HSE06 ΔSCF on r2SCAN+rVV10 geometries gives a surface N atom (bonded to 2 Si, and to O of the adsorbate; 1.7 Å below the adsorbate-free surface's top heavy atom) beside intact adsorbed RuO4 on a-Si3N4 surface at coverages of 4.3 nm⁻² for NH2 and 4.3 nm⁻² for NH (adsorption density 0.86 nm⁻²) (remark: its lab check passed, but had no case like this; one small patch, and a learned potential made the glass; the surface is metastable, as it has a lower form; a bond of the surface opens) a core-level N 1s binding energy (from the vacuum level of the adsorbate-free surface, calibrated to one measured line) of 402.87 eV and a core-level N 1s binding-energy shift (relative to the substrate's own line) of 1.80 eV.
PBEsol ΔSCF on r2SCAN+rVV10 geometries predicts that an N atom (in C6H18HfN3OZn; bonded to 2 C, Zn and Hf) of the adsorbed product of the step Zn-O-H* + Hf(NMe2)4 → Zn-O-Hf(NMe2)3* + HNMe2 (earlier: ZnMe2 binds at O-H and loses Me as CH4, then H2O replaces the grafted group's Me with OH, releasing CH4) on (101)-oriented α-cristobalite SiO2 with a single-silanol surface concentration of 4.9 × 10¹⁴ cm⁻² (adsorption density 0.61 nm⁻²) (remark: its lab check passed, but had no case like this; the product may have lower forms) has a core-level N 1s binding energy (from the vacuum level of the adsorbate-free surface, calibrated to one measured line) of 404.46 eV.